DFT results

Crystal & System & Theory & Remark & Zn 1s binding energy shift in the initial-state approximation, relative to the Zn mean in the pristine film [eV] & Initial-state zinc 1s core-electron binding energy minus that of the same atom without the defect [eV] \\
\hline
low-density amorphous InGaZnO$_4$ (5.24 g/cm³) & Zn atom (bonded to 4 O and 1 H; to 5 O without the defect; 2.02 Å from the defect) at an O vacancy holding two H (charge +2; as one H on metal and a hydroxyl; the missing O was bonded to 2 In and 2 Zn; nearest metals Zn at 1.9 Å, Zn at 2.0 Å, In at 2.3 Å, In at 2.7 Å and Ga at 3.5 Å) & r²SCAN & not checked against measurements; a learned potential made the glass; without the cell's charged background, about 0.2 eV higher per unit of positive charge; with the core hole its sign may differ & 0.44 & 0.40 \\